First-principles data

Within SevenNet-l3i5 (machine-learned potential), NiCoCuGe$_{2}$ (space group #6) (4 + 4 superlattice) is found to have a volume of 13 Å^3/atom.
TiGeSi (space group #22) was studied in PET-OMat-S (machine-learned potential), where its volume equals 15 Å^3/atom.